Calculated properties

Cs$_{3}$RbOCl$_{2}$ (No. 71)
functional: AM05
volume per atom: 37.1 Å3/atom

CdMoN$_{2}$ (No. 186)
functional: PET-OMAD-S (machine-learned potential)
remark: without LO-TO splitting
highest optical phonon frequency at Γ: 733 1/cm

La$_{4}$As$_{2}$SSe$_{2}$ (No. 12), uniaxial strain ε = -1% along [010]
functional: HSE06
density of states within about 0.2 eV of the Fermi energy: 0.228 states/eV per atom

Zr$_{4}$MoGa (No. 124)
functional: PBEsol
density of states within about 0.4 eV of the Fermi energy: 1.039 states/eV per atom
Voigt–Reuss–Hill shear modulus: 35.62 GPa
VRH-averaged elastic modulus E: 97.37 GPa
single-crystal elastic constant C11: 171.1 GPa
single-crystal elastic constant C12: 102.9 GPa
single-crystal elastic constant C13: 94.30 GPa

Zn$_{4}$As (No. 221)
functional: PET-OMAD-S (machine-learned potential)
volume per atom: 22.0 Å3/atom

W$_{2}$Cr$_{3}$N$_{5}$ (No. 187)
functional: r2SCAN
formation enthalpy: -0.35 eV per atom

In$_{4}$AlP$_{4}$As (No. 160)
functional: r2SCAN
formation enthalpy: -0.42 eV per atom

Cs$_{2}$HfBr$_{5}$I (No. 107)
functional: HLE17
calculated E$_{g}$^dir: 2.960 eV

Zn$_{5}$STe$_{4}$ (No. 82)
functional: evGW0@r2SCAN
onset energy of strong light absorption (abs. coeff. 10/μm): 3.607 eV
spectral reflectance at 589 nm: 22.36 %
589 nm refractive index: 2.794
589 nm extinction coefficient: 0.000
193 nm refractive index: 2.125
193 nm extinction coefficient: 2.442

Ta4FeCu3 (P4/mmm), on the lattice of Zr4FeCu3
functional: r2SCAN
mean nearest-neighbour (NN) spacing: 2.804 Å
Ta-site bond distance averaged over the first neighbor shell: 2.929 Å

YFe$_{2}$Sn$_{2}$ (No. 139), with the lattice vectors of YPd$_{2}$Sn$_{2}$
functional: v2-sregTM
total magnetic moment per atom: 1.01 Bohr magnetons per atom

ZnSn$_{2}$O$_{5}$ (No. 15)
functional: PBEsol
average electron effective mass: 0.23 m_0